When Fe in an interstitial position in ordered Hf0.5Zr0.5O2 in P21, #4 (an ordered alloy) is calculated with r2SCAN meta-GGA (remark: a lower state may be missing), the local magnetic moment on the Fe atom in charge state +5, within its PAW sphere is 2.32 Bohr magnetons, the local magnetic moment on the Fe atom in charge state +4, within its PAW sphere is 1.75 Bohr magnetons, the local magnetic moment on the Fe atom in charge state +3, within its PAW sphere is 0.95 Bohr magnetons, the local magnetic moment on the Fe atom in charge state +1, within its PAW sphere is 2.78 Bohr magnetons and the local magnetic moment on the Fe atom in charge state -1, within its PAW sphere is 1.58 Bohr magnetons.